Simulation summary

Pt2Te (P63/mmc), (0001) surface, 4.3 Å film; HISS (remark: doubtful); work function Φ 4.66 eV
Sc2SnO2(100) surface (I4/mmm), 5.3 Å thick; SG4; work function Φ 3.49 eV